{"formula": "gaseous ZrF4(NH3)", "xc": "PBE0-D3(BJ)", "Zr-F internuclear separation (center-ligand) [Å]": 1.915, "Zr-N internuclear separation (center-ligand) [Å]": 2.458, "IAO charge on the central Zr [e]": 1.93, "QTAIM atomic charge q(Zr) at the central atom [e]": 2.79}